Computed values

Crystal; Symmetry; Theory; Result
LaCu4; #119; DFT-r2SCAN; "crystallographic density D_x 7.88 g/cm³; energy relative to competing phases 8 meV atom⁻¹; E_coh per atom 4.04 eV atom⁻¹; total DOS at the Fermi energy 0.45 per eV per atom"
BiIn7V8O28; #5; DFT-r2SCAN; "crystallographic density D_x 5.20 g/cm³; energy relative to competing phases 31 meV atom⁻¹; E_coh per atom 5.32 eV atom⁻¹"